a vacancy of Nb in amorphous Ni60Nb40, mean over sites by RPBE on r2SCAN geometries (remark: not checked against measurements; a learned potential made the glass; only 2 sites gave a value; sites were chosen for an easy hop of the host's atom) => energy barrier for a neighboring Nb atom to hop into the vacancy 0.84 eV